Formula  System  Functional  Remark  Atoms-in-molecules (AIM) charge on Pt in the ground state [e]  net Bader charge of the core-ionized platinum atom, core-hole charge included [e]
pristine Pt(111)  surface Pt atom (bonded to 9 Pt, and to Si of the adsorbate; 0.1 Å above the adsorbate-free surface's top heavy atom) beside the adsorbed product of the step SiH4 → SiH3* + H*, surface coverage 0.94 nm⁻²  r2SCAN on r2SCAN+rVV10 geometries  the program warned about the relaxation's electronic state; the product may have lower forms  -0.56  -0.45